First-principles data

When C6H8Al2O4 (P-1) is calculated with rVV10, the volume is 9.8 Å³ per atom.

We ran r2SCAN+D4 on CS2 (carbon disulphide) (Cmce) (4 GPa) and found that its volume is 19.9 Å³ per atom.

When Mo3P2 (P4/mbm) is calculated with LAK, the volume is 14.4 Å³ per atom.

We ran DFT-r2SCAN on Hg4STe3 (R3m) and found that its volume is 33.2 Å³ per atom.

When BaPdCuGa (R3m) is calculated with optPBE-vdW, the volume is 23.9 Å³ per atom.

We ran DFT-HSE06 on LaCeCu2Ge2 (P-6m2) and found that its volume is 21.8 Å³ per atom.

When TiMoNi4Ag2 (P-4m2) is calculated with DFT-PBEsol, the volume is 13.2 Å³ per atom.

We ran DFT-r2SCAN on Ni7AlGe2 (I4/mmm) (+0.75% (001) biaxial strain) and found that its volume is 12.3 Å³ per atom.